Computed values

compound  space group  system  theory  remark  principal ⁴³Ca hyperfine value (smallest in size) [MHz]  principal ⁴³Ca hyperfine value (middle in size) [MHz]  principal ⁴³Ca hyperfine value (largest in size) [MHz]
corundum (Al2O3)  -  calcium replacing aluminum neighboring zinc replacing aluminum, charge -1, spin 1/2, about C1 symmetry, nucleus: Ca with 6 O at 2.08 to 2.34 Å, part of the defect, 4.11 Å from the atom with the most spin  HSE  the isotropic part lacks core polarization  -7.69  -7.71  -18.0
beta-Ga2O3  C2/m  Ca on Ga's site next to Si on Ga's site, charge +1, spin 1/2, on the Ga site with 4 O at a mean 1.84 Å and the Ga site with 6 O at a mean 2.00 Å, about C1 symmetry, nucleus: Ca with 6 O at 2.18 to 2.32 Å, part of the defect, 2.32 Å from the atom with the most spin  HSE  the isotropic part lacks core polarization  1.88  2.68  2.74